Simulation summary

formula	functional	remark	result
elementary step Ti(NH2)I3* → TiI3* + NH2* on TiN(100) with mixed N/Ti termination	rev-vdW-DF2	-	Ti-N distance in the transition state (breaking bond) 4.12 Å; magnitude of the transition state's imaginary frequency (rigid slab) 78 cm-1; net Bader charge on the adsorbate in the transition state -0.82 e; zero-point correction to the forward barrier -0.05 eV
the reaction Ti(N(CH3)2)4* → Ti(N(CH3)2)3* + N(CH3)2* on Al-terminated Al3Ti(110)	rev-vdW-DF2	the barrier may be too low, as DFT didn't follow the whole path	Ti-N distance in the transition state (breaking bond) 3.17 Å; magnitude of the transition state's imaginary frequency (rigid slab) 44 cm-1; net Bader charge on the adsorbate in the transition state -0.83 e; zero-point correction to the forward barrier -0.06 eV
reaction Ti(N(CH3)2)3(Cp)* → Ti(N(CH3)2)2(Cp)* + N(CH3)2* on Al-terminated γ-TiAl(110)	rev-vdW-DF2	-	Ti-N distance in the transition state (breaking bond) 2.91 Å; magnitude of the transition state's imaginary frequency (rigid slab) 42 cm-1; net Bader charge on the adsorbate in the transition state -0.84 e; zero-point correction to the forward barrier 0.03 eV
the reaction Ti(CH3NCH2)* → Ti* + CH3NCH2* on Si-terminated C54-TiSi2(111)	rev-vdW-DF2	the saddle has no imaginary mode on a rigid slab; an earlier saddle may be higher	Ti-N distance in the transition state (breaking bond) 2.70 Å; net Bader charge on the adsorbate in the transition state -0.34 e; zero-point correction to the forward barrier -0.01 eV
reaction Ti(N(CH3)2)2* → Ti(N(CH3)2)* + N(CH3)2* on Si-terminated TiSi(210) (axes b < c < a)	rev-vdW-DF2	the saddle has no imaginary mode on a rigid slab	Ti-N distance in the transition state (breaking bond) 3.36 Å; net Bader charge on the adsorbate in the transition state -0.08 e; zero-point correction to the forward barrier -0.02 eV